First-principles data

At the WC level, the (001) face of orthorhombic palladium monosilicide (t_film = 9.3 Å) shows a surface energy of 1.88 J/m2.